DFT results

Crystal, Case, Functional, Remark, Result
bare C54-TiSi2(001), "tricarbonyl(trimethylenemethane)ruthenium adsorbed on a full inhibitor layer of aniline (bound by aniline → C6H6N* + H*; 4.5 per nm²), 1.57 nm² cell", r2SCAN+rVV10, the slab has a lower form, "d(C_mol···H_inh), shortest 2.58 Å; precursor Ru height above the top non-hydrogen atom of the undisturbed layer 3.6 Å; net Bader charge on the adsorbed molecule 0.00 e"
amorphous HfO2 with 6.7 OH per nm², "methoxo(methyl)bis(methylcyclopentadienyl)hafnium adsorbed on a full inhibitor layer of butanethiol (bound by BuSH + OH* → C4H9S* + H2O; 3.3 per nm²), less one molecule per cell,, 1.19 nm² cell", r2SCAN+rVV10, one patch of a glass that a learned potential made, "d(C_mol···H_inh), shortest 2.54 Å; precursor Hf height above the top non-hydrogen atom of the undisturbed layer 1.7 Å; net Bader charge on the adsorbed molecule 0.01 e"
amorphous SiO2 with 4.1×10¹⁴ OH/cm², "bis(2,4-dimethylpentadienyl)ruthenium adsorbed on a full inhibitor layer of bis(dimethylamino)dimethylsilane (bound by SiMe2(NMe2)2 + H* → SiC4H12N* + C2H7N; 2.1 per nm²), less one molecule per cell,, surface cell area 1.45 nm²", r2SCAN+rVV10, one patch of a glass that a learned potential made; the reference layer relaxed to a lower form; the slab has a lower form, "d(C_mol···H_inh), shortest 2.52 Å; precursor Ru height above the top non-hydrogen atom of the undisturbed layer 0.2 Å; net Bader charge on the adsorbed molecule 0.02 e"
clean W(110), "Mo(CO)6 adsorbed on a full inhibitor layer of 3-hexyne (bound by hexyne → C6H9* + ½ H2; 3.4 per nm²), surface cell area 1.48 nm²", r2SCAN+rVV10, -, "d(C_mol···H_inh), shortest 2.62 Å; precursor Mo height above the top non-hydrogen atom of the undisturbed layer 3.4 Å; net Bader charge on the adsorbed molecule -0.03 e"
clean Ru(0001), "(cyclopentadienyl)tris(dimethylamido)hafnium adsorbed on a full inhibitor layer of 1,2,4-triazole (bound by triazole → C2H3N3*; 3.8 per nm²), surface cell area 1.57 nm²", r2SCAN+rVV10, -, "d(C_mol···H_inh), shortest 2.35 Å; precursor Hf height above the top non-hydrogen atom of the undisturbed layer 3.6 Å; net Bader charge on the adsorbed molecule 0.00 e"